Simulation summary

According to RPBE//r²SCAN+rVV10, a full inhibitor layer of (tert-butyl)(dimethylamino)dimethylsilane (bound by SiMe2(tBu)(NMe2) → SiC8H20N* + ½ H2) on bare Ru(0001) surface (1.9 molecules per nm² in a 1.57 nm² surface cell) (remark: r2SCAN+rVV10 missed its lab check on layers' densities and losses) has a mean reaction energy per molecule of 1.24 eV. According to optB88-vdW//r²SCAN+rVV10, a full inhibitor layer of CF3C2H4SH (bound by CF3C2H4SH → C3H4SF3* + ½ H2) on bare TiN(100) (1.78 nm² cell, 5.6 molecules per nm²) (remark: r2SCAN+rVV10 missed its lab check on layers' densities and losses; its electronic state is in doubt; the full layer is bonded otherwise than a lone molecule) has a mean reaction energy per molecule of -1.42 eV. According to r²SCAN+rVV10, a full inhibitor layer of aniline (bound by aniline → C6H6N* + ½ H2) on bare W(110) surface (2.7 molecules per nm² in a 1.48 nm² surface cell) (remark: this method missed its lab check on layers' densities and losses) has a mean reaction energy per molecule of -2.66 eV.